Computed values

According to phonons alone in r2SCAN, at 300 K, CuRh₄Sc₃ [P4/mmm, #123] (spin-orbit: if heavy) has a phonon-limited resistivity at 300 K of 11.80 μΩ cm and a mean free path of electrons at 300 K in r2SCAN, with any correction for spin-orbit coupling of 12.5 nm.

At the phonons alone in r2SCAN, at 300 K level, Mo₄Ti [I4/m, #87] (spin-orbit: if heavy) shows a phonon-limited resistivity at 300 K of 7.68 μΩ cm and a mean free path of electrons at 300 K of 12.1 nm.

At the phonons alone in r2SCAN, at 300 K level, LaTiN2 [R-3m] (spin-orbit: if heavy) shows a phonon-limited resistivity at 300 K of 31.69 μΩ cm and a mean free path of electrons at 300 K of 4.2 nm.

At the phonons alone in r2SCAN, at 300 K level, Ti3Nb2Mo [C2/m] (spin-orbit: if heavy) shows a phonon-limited resistivity at 300 K of 70.80 μΩ cm and a mean free path of electrons at 300 K in r2SCAN, with any correction for spin-orbit coupling of 1.8 nm.